We ran LDA on cobaltosic oxide [Fd-3m, No. 227] and found that its net magnetic moment μ is 0.0 μB per atom.
We ran PBE on Ba2ZrTiO6 [P4/mmm] (remark: doubtful) and found that its hole effective mass (harmonic mean over directions) is 1.158 m₀.
When As2BeSn [R3m, No. 160] is calculated with PBE, the volume per atom is 23 Å³/atom.
We ran rigid-ion Morse (force field) on ordered Mg0.25Zn0.75O [Cc, No. 9] and found that its total energy with respect to the Pc-ordered phase is 0.277 meV per atom.